First-principles data

r²SCAN+rVV10 gives KPb5ScO12 (Pnma) a bulk modulus of 92 GPa. r²SCAN+rVV10 predicts that BaSiO3 (P212121) has a bulk modulus of 64 GPa.